Computed values

DFT (PBEsol) predicts that Zr10Ga6N (P-31m) has a formation energy of -0.77 eV per atom.
DFT (PBEsol) gives the (1 1 0) face of Sc4FeAl3 (P4/mmm) (11.3 Å thin film) a D(E) averaged from about 0.2 eV below to about 0.2 eV above EF of 0.821 states/eV per atom.
Experimentally, undoped CuInS2 (chalcopyrite, I-42d) has a band gap of 1.53 eV (300 K). LC-ωPBE gives indium-site bismuth (Bi_In) in chalcopyrite CuInS2 (sublattice concentration 1/8) a calculated largest energy gap near the Fermi level of 5.709 eV and a calculated occupied-unoccupied gap of 5.709 eV.
r2SCAN meta-GGA predicts that Si substituting for In (site 2 of 2) in In4AlSb5 (F222) (1 in 12) (remark: doubtful) has a substitutional energy of 1.69 eV.